Computed values

monoclinic CoPt2Se6 in #12; r2SCAN+rVV10; distance between the nearest cobalt and selenium atoms: 2.37 Å; distance between the nearest platinum and selenium atoms: 2.49 Å